Q: What does HSE06 give for Au on Hf's site in HfZrO4 (Pc) (net spin 1 μB at charge 0 and 0 μB at charge -1) (remark: such barriers missed their lab check, and real ones can be far lower)?
A: The Marcus capture barrier (electron capture at charge 0) is 1.99 eV.